Calculated properties

- tetragonal CaB2Se4 (I4/m), on the lattice of CaB2S4: HSE06 hybrid DFT me* 0.67 mₑ
- orthorhombic ordered Zn0.125Cd0.875Se0.125Te0.875 (Pmm2): LMBJ me* 0.15 mₑ
- monoclinic Pt2PN3 (P21): DFT (PBEsol) (remark: doubtful: the gap is so narrow that the bands may be inverted) me* 0.27 mₑ
- C4H8N2O2Se (P-1), -1% biaxial strain in the (010) plane: r²SCAN+D3(BJ) (remark: doubtful: the cell may not be fully relaxed) me* 3.96 mₑ